DFT results

formula  space group  case  method  remark  result
0.25 ML O(fcc)/Ir(111)-(2×2)  -  O atom (bonded to O, and to Ir of the surface) of intact adsorbed O2, surface coverage 0.98 nm⁻²  PBEsol ΔSCF on r²SCAN+rVV10 geometries  not checked against measurements  oxygen 1s core-electron binding energy shift (ΔCEBE) from O bonded to 2 H in gaseous H₂O, after addition of the work function of the surface without adsorbate -3.27 eV
non-crystalline HfO₂ carrying 6.7 OH per nm² of surface  -  O atom (in CH3O3S; bonded to S) of reacted MeSO3H (split into CH3O3S (on Hf) and H (on O)), surface coverage 0.84 nm⁻²  r²SCAN ΔSCF on r²SCAN+rVV10 geometries  not checked against measurements; one small patch, and a learned potential made the glass; other products may be lower  O 1s core-level shift vs. S-bonded O in gaseous MeSO3H -2.17 eV; initial-state part of the O 1s shift (relative to O bonded to S in gaseous MeSO3H) -0.69 eV; final-state (screening) part of the O 1s shift (relative to O bonded to S in gaseous MeSO3H) -1.48 eV
low-density amorphous InGaZnO₄ (5.24 g/cm³)  -  O atom (neighbours Zn at 2.07 Å (which has 4 O), Zn at 2.07 Å (4 O), In at 2.09 Å (4 O), In at 2.21 Å (5 O); 2.73 Å from the defect) at an O vacancy (charge +2; the missing O was bonded to 2 In, 1 Ga and 1 Zn; nearest metals Zn at 1.9 Å, Ga at 2.0 Å, In at 2.3 Å, In at 3.1 Å and In at 3.6 Å)  LAK ΔSCF on r²SCAN geometries  not checked against measurements; a learned potential made the glass; includes a lasting rearrangement of the glass; without the cell's charged background, about 0.2 eV higher per unit of positive charge  oxygen 1s core-level binding energy minus its mean value in the film without defects -0.15 eV
hexagonal La2O3  P-3m1  Si on La's site, charge +1, atom: O with 5 La at 2.38 to 2.86 Å, 3.6 Å from the defect  HSE06 ΔSCF on r²SCAN geometries  such values missed their lab check  O 1s XPS chemical shift vs. the equivalent site in the defect-free crystal -0.21 eV; O 1s XPS chemical shift vs. the mean of all oxygen sites in the defect-free crystal -0.47 eV